Calculated properties

a free-standing (110) film of 6 cation layers cut from rutile (P42/mnm) SnO2, 2×1 cell, bare, doped with 2 Al for Sn and 1 O vacancy per 43 Å² cell, dopants in the second cation layer; one-shot HSE06 on r²SCAN+rVV10 orbitals and geometries (remark: not checked against measurements); solution energy (taking up corundum and giving off rutile SnO2): 1.163 eV per Al
Mo at the Ir(111)/α-quartz SiO2(0001) coincidence interface with O-terminated SiO2, one impurity atom per 0.83 nm², near-coincidence match of 13:4 surface cells, in-plane rotation 13.9°, misfit accommodated by straining SiO2 -0.4% and -0.4%; r2SCAN meta-GGA (remark: not checked against measurements; an idealized interface, with no sites tried inside the SiO2; the partner has distorted; the fracture surfaces are metastable; the bare oxygen-rich face may have a lower form); free-surface segregation energy from a substitutional site in bulk Ir (negative if bound) (solute on the Ir fracture surface): -0.42 eV
4H-SiC(0001) with bilayer-height steps and H termination away from the reaction site, reaction AlCl3(g) → AlCl2* + Cl* (dissociative adsorption) at two neighbouring atoms of a step's edge (bare C and bare C), 2.62 nm² slab cell; HSE06-D3(BJ)//r²SCAN+rVV10 (remark: r2SCAN+rVV10 missed its lab check on barriers; a higher saddle may lie on the way; a spin crossing wasn't calculated; the saddle covers only a later part of the step; the saddle covers only part of the step); reverse barrier: 0.11 eV
monoclinic P21/c ZrO2 doped with 6.25% Sn on the cation sites, epitaxially strained to the (111) plane of the polar phase at -2% biaxial strain, in its own lowest-energy orientation, single Zr30Sn2O64 SQS; r2SCAN meta-GGA (remark: not checked against measurements; the monoclinic phase is strongly distorted); shortest edge of the pseudocubic cell: 5.073 Å; middle edge of the pseudocubic cell: 5.183 Å; longest edge of the pseudocubic cell: 5.389 Å
amorphous InGaZnO4 with a surface OH density of 6.9 nm⁻², band of the bend of OH bonded to two Zn (mixed with the bend of OH bonded to Ga and In; the lower in wavenumber of 2 such; one mode per cell) at the reacting site before the step O-SiH2(NEt2)* + H2O → O-SiH2(OH)* + HNEt2 (earlier: SiH2(NEt2)2 binds at O-H and loses NEt2 as HNEt2), lateral cell size 1.2 nm²; DFT (PBEsol) (remark: not checked against measurements; one small patch, and a learned potential made the glass); infrared intensity (per cell, field normal to the surface): 0.1 km/mol
cubic ordered AlSb0.75As0.25 (P-43m), Pd_{Al} center, ordered alloy, chemical potentials referenced to the elemental phases; rev-vdW-DF2 with HSE06 band edges (remark: not checked against measurements); formation energy with Fermi level in mid gap: 1.54 eV; most stable charge with Fermi level in mid gap: 0.00 e
cubic Ni3Si (Pm-3m), Ag diffusion via vacancies, on the Ni sublattice, in a pair with one Ni vacancy; optB86b-vdW on r²SCAN geometries (remark: not checked against measurements; an upper bound; activation energies built on it missed their lab check); migration barrier (in all three dimensions): 1.14 eV; top of the highest hop in which the guest moves (above the lowest guest-vacancy pair): 0.43 eV
NaCl-type CaO with 4 Sr substituted for Ca per 16 formula units, one quasi-random cell, stress-free, space group Fmm2, pseudocubic axes a ≤ b ≤ c, single domain at 0 K and fixed strain; DFT-LDA (remark: the same calculation in r2SCAN+rVV10 missed its lab check); mean static permittivity: 17.6; static permittivity along a: 17.5; static permittivity along b: 17.5; static permittivity along c: 17.9
Ag adatom on Mg(0001); RPBE (remark: the same calculation in r2SCAN+rVV10 missed its lab check on barriers); hopping diffusion barrier in the easiest direction: 0.035 eV
a-InZnO (In:Zn = 5:1), In atom (bonded to 5 O; 3.01 Å from the defect) at interstitial H (charge +1; as a hydroxyl; nearest metals Zn at 2.5 Å, In at 2.6 Å, In at 2.6 Å, In at 3.0 Å and Zn at 3.2 Å); HSE06 on r²SCAN geometries (remark: such values missed their lab check, which had only other elements; a learned potential made the glass); quadrupole coupling C_Q of ¹¹⁵In: -84 MHz
Mg adatom on Ti(0001); transition-state theory on PBEsol (remark: the same calculation in r2SCAN+rVV10 missed its lab check on barriers; the program warned about an electronic state; only a scale, as the barrier is under 3 kT); rate per path of hopping in the easiest direction (25 °C): 2.5e+11 s⁻¹; rate per path of hopping in the easiest direction (100 °C): 3.1e+11 s⁻¹; rate per path of hopping in the easiest direction (250 °C): 4.1e+11 s⁻¹; rate per path of hopping in the easiest direction (400 °C): 4.8e+11 s⁻¹
clean (0001) surface of ruthenium, Cl atom (bonded to Nb, and to Ru of the surface; one of 2 alike) of intact adsorbed NbCl5, surface coverage 0.99 nm⁻²; r²SCAN ΔSCF on r²SCAN+rVV10 geometries (remark: not checked against measurements); core-level Cl 2p3/2 binding-energy shift (relative to Cl bonded to Nb in gaseous NbCl5, a mean over 5 such atoms, after adding the adsorbate-free surface's work function): -1.99 eV; initial-state part of the Cl 2p3/2 shift (relative to Cl bonded to Nb in gaseous NbCl5, a mean over 5 such atoms, after adding the adsorbate-free surface's work function): 0.42 eV; final-state (screening) part of the Cl 2p3/2 shift (relative to Cl bonded to Nb in gaseous NbCl5, a mean over 5 such atoms, after adding the adsorbate-free surface's work function): -2.41 eV